First-principles data

At the ωB97M-V//ωB97X-D3(BJ) level, gaseous Si(NHtBu)2 (name: bis(tert-butylamido)silicon) shows a Si 3p share of the orbital emptied by vertical ionization of 39 %, a Si 3s share of the orbital emptied by vertical ionization of 37 %, a N 2p share of the orbital emptied by vertical ionization of 9 %, a H 1s share of the orbital emptied by vertical ionization of 7 % and a root-mean-square radius of the orbital emptied by vertical ionization of 1.7 Å. At the rev-vdW-DF2//r2SCAN+rVV10 level, clean GaAs(110) with adsorbed SiH2Cl2 (coverage 0.74 per nm², reacted: split into SiH2Cl (on As) and Cl (on Ga), 1 Si-Cl bond opened) (remark: the same calculation in r2SCAN+rVV10 missed its lab check; other products may be lower) shows a reactive adsorption energy from the gas (negative if exothermic) of -0.95 eV. At the r2SCAN + T-matrix and Boltzmann transport level, Ni in an interstitial position (Ni_i) in baddeleyite-type HfO2 (charge +2, no free-carrier scattering, 1e20 defects/cm³, axes a < b < c) (remark: this method missed its lab check on dopants that give free carriers; the defect's scattering is probably a little low; the host's anharmonic force constants fit less well than usual) shows a lattice thermal conductivity at 300 K (along a) of 11.4 W/(m K), a lattice thermal conductivity at 300 K (along b) of 12.6 W/(m K) and a lattice thermal conductivity at 300 K (perpendicular to a and b) of 9.71 W/(m K). According to optB88-vdW//rev-vdW-DF2, H abstraction from adsorbed 1,3-CHD by the Ru(10-15) surface to form cyclo[CH2CHCHCHCHCH]* and H* (chd: 1,3-cyclohexadiene) (remark: the same calculation in rev-vdW-DF2 missed its lab check) has an activation barrier from the adsorbed reactant of 0.32 eV and an energy of the transition state relative to the gas-phase reactant of -2.65 eV. At the transition-state theory on r2SCAN+rVV10 level, (cyclopentadienyl)tris(dimethylamido)hafnium adsorbed on a full inhibitor layer of butyltrihydroxysilane (bound by Si(nBu)(OH)3 + NH2* → SiC4H11O3* + NH3; 3.4 per nm²) on amorphous Si3N4 film surface with NH2 and NH site densities of 4.3 and 4.3 nm⁻², respectively (1.16 nm² cell) (remark: not checked against measurements; one patch of a glass that a learned potential made; the slab has a lower form; with estimated vibrations) shows a log10 of the rate constant of molecular desorption in s⁻¹ (150 °C) of 11.8. At the RPBE on rescaled r2SCAN geometries level, the Ru-B pair (Ru on Cu's site and interstitial B) in Cu (space group Fm-3m) (108-site supercell, 1.91 Å apart, sharing 4 host neighbours, B beside 5 Cu) (remark: not checked against measurements; the lone B has another site of nearly the same energy) shows a binding energy (positive if they attract) of 0.907 eV. At the LAK on r2SCAN geometries level, a Ga atom (neighbours O at 1.81, 1.82, 1.86 and 1.90 Å; nearest metal Zn at 3.09 Å; 2.46 Å from the defect) at interstitial H (charge +1; as a hydroxyl; nearest metals Ga at 2.5 Å, Ga at 2.6 Å, In at 2.6 Å, Ga at 2.9 Å and Zn at 3.1 Å) in amorphous InGaZnO4 (remark: such values missed their lab check; a learned potential made the glass) shows a quadrupole coupling C_Q of ⁷¹Ga of -18.0 MHz and a field-gradient asymmetry η of 0.33. According to DFT (r2SCAN), the Σ21 (541)[-111] symmetric tilt grain boundary in bcc Mo has a radius of the largest interstitial hole, to the nearest nucleus of 2.02 Å. According to ωB97M-V/SMD//B3LYP-D4 with no outer waters, aqueous [Hf(HO2)2(O2)(OH)2]²⁻ (distorted pentagonal bipyramidal, singlet, ligand bound by 4 O and 1 OH, protonated at O and coordinated O; ligand, in any protonation state: peroxide) has a lowest Wiberg bond order from Hf to the ligand's O of 0.51, a highest Wiberg bond order from Hf to the ligand's O of 0.63, a Wiberg bond order from Hf to the ligand's OH of 0.21, a lowest Wiberg bond order from Hf to hydroxide of 0.57 and a highest Wiberg bond order from Hf to hydroxide of 0.70. At the RPBE on rescaled r2SCAN geometries level, a free-standing 1.71 nm thick (100) film of Rh (space group Fm-3m, cubic) (9 atomic layers, 300 K, current along [011]) (remark: not checked against measurements) shows a ballistic conductance per width of 38.2 G₀/nm, a ballistic conductance per cross-sectional area of 1.71 ×10¹⁵ S/m², a ratio to the bulk's ballistic conductance per area of 0.755 and a ratio to the bulk's conductivity (at the same constant relaxation time) of 0.591. According to optB88-vdW//rev-vdW-DF2, CH3NHC_ad → CH3NC_ad + H_ad on RhSi(011) (MnP-type, Si-terminated, axes b < a < c) (remark: not checked against measurements) has a reaction energy (each species adsorbed separately) of -0.15 eV. According to LAK on r2SCAN geometries, an O atom (bonded to 2 In and 2 Zn; 3.70 Å from the defect) at interstitial H (charge -1; as a hydroxyl; nearest metals Zn at 2.4 Å, Zn at 2.5 Å, Ga at 2.5 Å, Ga at 2.8 Å and In at 3.2 Å) in amorphous In-Ga-Zn-O (In:Ga:Zn = 1:1:4) (remark: such values missed their lab check; a learned potential made the glass; it may ionize in a larger cell; metals trap two of the electrons, and in HSE06 such forms are almost never as stable as charge +1; includes a lasting rearrangement of the glass; the sign means little, as η is near 1) has a quadrupole coupling C_Q of ¹⁷O of -2.24 MHz. At the DFT (r2SCAN) level, ScCu2 (space group I4/mmm, tetragonal) (r2SCAN structure) shows a ballistic conductance per area (across the (001) plane) of 0.470 ×10¹⁵ S/m², a ballistic conductance per area (across the (100) plane) of 0.533 ×10¹⁵ S/m², a ballistic conductance per area (across the (110) plane) of 0.573 ×10¹⁵ S/m², a ballistic conductance per area (across the (101) plane) of 0.538 ×10¹⁵ S/m² and a ballistic conductance per area (across the (111) plane) of 0.567 ×10¹⁵ S/m². At the harmonic transition-state theory on r2SCAN+rVV10//rev-vdW-DF2 level, Pt(CH3)2* dissociation into Pt(CH3)* and CH3* on Pt(111) (remark: the same calculation in rev-vdW-DF2 missed its lab check on barriers; no saddle, as the path falls straight to the products) shows a log10 of the forward rate constant in s⁻¹ (200 °C) of 9.2, a log10 of the forward rate constant in s⁻¹ (300 °C) of 9.8, a log10 of the forward rate constant in s⁻¹ (400 °C) of 10.2 and a log10 of the backward rate constant in s⁻¹ (300 °C, per site at unit coverages) of 8.5. At the RPBE//r2SCAN+rVV10 level, the reaction SiH3* + H* → SiH2* + H2(g) (elimination from an adsorbed fragment; the group's H leaves with the other site's H) at two neighbouring atoms of a step's edge (Si-SiH3 and Si-H) on otherwise H-passivated 4H-SiC(000-1) surface with bilayer-high steps (2.62 nm² cell) (remark: not checked against measurements) shows a reaction energy (to the separated products) of 1.15 eV, a reaction energy (to the adsorbed products, before desorption) of 1.17 eV and a desorption energy of the gaseous product of -0.02 eV. At the DD-PBE0 level, substitutional Cl at the O site in a-InGaZnO with In:Ga:Zn = 1:2:1 (at an O site originally bonded to Ga at 1.84 Å, Zn at 1.88 Å, Ga at 1.88 Å) (remark: a learned potential made the glass; not checked against measurements; one site in one model; may include the glass's own relaxation; the ion has left its site, so it's more like an interstitial near a neutral vacancy; includes a lasting rearrangement of the glass) shows a transition level below conduction band (+1/-1) of -0.49 eV. At the HSE06 on r2SCAN+rVV10 geometries level, a free-standing rock-salt (Fm-3m) AlN(100) slab with 6 cation layers (bare) (remark: not checked against measurements) shows a surface energy (mean of both faces) of 1.5 J/m², an energy relative to the bulk wurtzite (P63mc) phase of 564.8 meV per cation, an energy of the crystal that it was cut from relative to the bulk wurtzite (P63mc) phase of 313.3 meV per cation and a magnitude of the difference between its faces' vacuum levels of 0.01 eV. At the DFT-LDA level, polar orthorhombic (Pca21) ZrO2 with Ti on 6.25% of the cation sites ((001) film at +1% biaxial strain, one quasi-random Zr30Ti2O64 cell, lowest unconstrained path found for polarization reversal in 32 formula units) (remark: not checked against measurements; the path passes a structure below both polar states) shows a switching barrier of 22.6 meV per formula unit. According to harmonic transition-state theory on RPBE//rev-vdW-DF2, H elimination from adsorbed cyclo[CH(SiH)CHCHCHCH] to adsorbed cyclo[CH(Si)CHCHCHCH] plus adsorbed H on the Si-terminated CoSi2(111) surface has a log10 of the forward rate constant in s⁻¹ (200 °C) of 2.4, a log10 of the forward rate constant in s⁻¹ (300 °C) of 4.2, a log10 of the forward rate constant in s⁻¹ (400 °C) of 5.5 and a log10 of the backward rate constant in s⁻¹ (300 °C, per site at unit coverages) of 0.4. At the LAK on r2SCAN geometries level, an O atom (bonded to 3 Ga; 3.48 Å from the defect) at an O vacancy holding two H (charge 0; as two H on metals; the missing O was bonded to 3 Ga; nearest metals Ga at 1.8 Å, Ga at 1.8 Å, Ga at 2.5 Å, Ga at 3.1 Å and Ga at 3.5 Å) in amorphous Ga2O3 (remark: such values missed their lab check; a learned potential made the glass) shows a quadrupole coupling C_Q of ¹⁷O of 5.70 MHz. At the transition-state theory on ωB97M-V//r2SCAN+rVV10 level, the reaction O-AlCl2* + H2O → O-AlCl(OH)* + HCl (co-reactant's ligand exchange; following O-H* + AlCl3 → O-AlCl2* + HCl; the grafted Al is bonded to one O and one OH of the surface) on OH-terminated α-cristobalite SiO2(101), 4.9 single SiOH/nm² (1.63 nm² cell) (remark: r2SCAN+rVV10 missed its lab check on barriers; a higher saddle may lie on the way; the products lie above the transition state) shows a log10 of the rate of crossing the barrier in s⁻¹ (from the gas at 1 Torr, per free site, 200 °C) of -1.0, a log10 of the rate of crossing the barrier in s⁻¹ (from the gas at 1 Torr, per free site, 300 °C) of -0.5, a log10 of the rate of crossing the barrier in s⁻¹ (from the gas at 1 Torr, per free site, 400 °C) of -0.2, a log10 of the rate constant of crossing the barrier in s⁻¹ (from the adsorbed state, 100 °C) of -2.4, a log10 of the rate constant of crossing the barrier in s⁻¹ (from the adsorbed state, 200 °C) of 0.8 and a log10 of the rate constant of crossing the barrier in s⁻¹ (from the adsorbed state, 300 °C) of 2.9. According to r2SCAN+rVV10, Ni in an interstitial position (Ni_i) in 2H-MoSe2 (remark: a lower state may be missing) has a unpaired electrons (charge +1) of 1, a unpaired electrons (charge 0) of 0.0 and a local moment on the Ni atom (charge +1, in its PAW sphere) of 0.39 μB. At the r2SCAN + Landauer transport level, Cu substituting for Al at the Σ9 (221)[1-10] symmetric tilt grain boundary in CsCl-type RuAl (3.75 solute atoms per nm²) (remark: this method missed its lab check on pure metals' clean boundaries; may not be converged) shows a specific resistance added to the clean boundary's of 0.337 fΩ m², a specific resistance of 1.19 fΩ m², a mean electron reflection probability of 62.1 % and a Landauer conductance per area of 0.5228 ×10¹⁵ S/m². At the ωB97M-V//ωB97X-D3(BJ) level, the gas-phase dissociative ionization e⁻ + PtMe → Pt⁺ + CH3 + 2 e⁻ (remark: not checked against measurements) shows a thermochemical threshold energy at 0 K of 11.61 eV. At the DFT (r2SCAN) level, an O atom (bonded to 1 In and 2 Ga at 1.82 to 2.19 Å) in amorphous In-Ga-Zn-O (In:Ga:Zn = 2:1:1) (defect-free, quenched sample 4) (remark: such values missed their lab check; a learned potential made the glass) shows a quadrupole coupling C_Q of ¹⁷O of 4.17 MHz and a field-gradient asymmetry η of 0.56. According to r2SCAN+rVV10, Hf(NMe2)4 adsorbed on bare In0.5Ga0.5As(110) (coverage 0.51 per nm², intact) (remark: this method missed its lab check; the alloy is an ordered stand-in) has an adsorption energy (negative if bound) of -2.04 eV. At the DFT (r2SCAN) level, the Pd-H pair (Pd_Si–H_i) in diamond cubic Si (space group Fd-3m, cubic) (charge +1, Cs symmetry) shows a bond length H-Si (at the defect, 64-site cell, one k-point) of 1.608 Å and a net spin moment of 0 μB. According to PBE0-D3(BJ), the gas-phase reaction Ga(OH)3 → Ga(OH)2 + OH (remark: not checked against measurements) has a bond dissociation enthalpy at 298 K of 408.4 kJ/mol and a reaction entropy at 298 K and 1 bar of 159 J/(mol K). At the rev-vdW-DF2 on r2SCAN+rVV10 geometries level, single Fe atom on S-deficient freestanding monolayer 1T-HfS2, one S atom removed from the top surface (remark: the same calculation in r2SCAN+rVV10 missed its lab check) shows a binding energy (at its deepest site, against the free atom, positive if bound) of 4.03 eV, an energy relative to the free atom (at the transition state for passing through) of -2.27 eV, an energy relative to an adatom on the pristine sheet (at its deepest site) of -0.12 eV and an energy relative to an adatom on the pristine sheet (at the transition state for passing through) of 1.63 eV. At the r2SCAN+rVV10 level, a rearranged form of hydroxylated hexagonal La2O3(0001), with OH, after adsorbing 3.3 HF per nm² (1.20 nm² cell) (remark: a rebuilt layer, which a real surface needn't reach) shows a highest occupied level of the slab's upper half (relative to vacuum) of -5.13 eV and a lowest unoccupied level of the slab's upper half (relative to vacuum) of -0.97 eV. At the r2SCAN ΔSCF level, a Pt atom (bonded to 9 Pt at 2.70 to 2.84 Å and 2 Al at 2.83 to 2.96 Å; in the electrode's outer plane) in a stack of Pt/a-Al2O3/Pt junction with (111)-oriented electrodes (remark: atoms' shifts narrowly missed their lab check; one small model of the interface) shows a core-level Pt 4f binding-energy shift (relative to the mean line inside the electrode) of -0.03 eV. At the DFT (r2SCAN) level, an O atom (bonded to 2 Ga and 1 Zn at 1.86 to 1.98 Å) in amorphous In-Ga-Zn oxide (In:Ga:Zn = 1:3:2) (defect-free, quenched sample 2) (remark: such values missed their lab check; a learned potential made the glass) shows a quadrupole coupling C_Q of ¹⁷O of 5.79 MHz and a field-gradient asymmetry η of 0.85.